Computed values

[optB86b-vdW on r2SCAN geometries] molybdenum phosphide [P-6m2], point defect Sn(i) (remark: not checked against measurements; it pushes an atom of P off its site): solution energy (against bulk Sn) = 7.42 eV
[LAK on r2SCAN geometries] GaAlAs2 (P-4m2) with O on 3.12% of the As sites (6.8×10²⁰ cm⁻³), ordered alloy, periodic array of neutral dopants, at the undoped r2SCAN lattice, site symmetry m, no spin-orbit coupling (remark: not checked against measurements; another form is close in energy, and other methods may prefer it): energy of the conduction valley at Γ relative to the band edge (undoped host) = 0.143 eV, energy of the conduction valley at 0.94 of the way from Γ to M relative to the band edge (undoped host) = 0.248 eV, change on doping in the energy of the conduction valley at 0.94 of the way from Γ to M relative to the band edge = 0.030 eV